crystal, symmetry, case, method, remark, result
titanium bismuth scandium oxide TiBiSc2O6, R3, -, DFT-PBEsol, -, magnetic moment 0.09 μB per atom
In3Al2As2Sb3, R3m, -2% biaxial strain in the (0001) plane, DFT-PBE, -, a-axis length 4.355 angstrom; unit-cell parameter c 55.15 angstrom; density ρ 5.024 g/cm³; mean NN distance 2.649 angstrom; shortest center-to-vertex distance in the Al coordination polyhedron 2.482 angstrom; longest Al–X distance (X = first-shell neighbor) 2.679 angstrom
MoSSe, -, freestanding sheet, DFT-PBEsol, doubtful, IP 5.31 eV
hafnium sulfide HfS2, -, freestanding sheet, DFT-PBEsol, -, a-axis length 3.597 angstrom; mean NN distance 2.533 angstrom; thickness d from the bottommost to the topmost atom 2.901 angstrom; shortest center-to-vertex distance in the Hf coordination polyhedron 2.533 angstrom; longest Hf–X distance (X = first-shell neighbor) 2.533 angstrom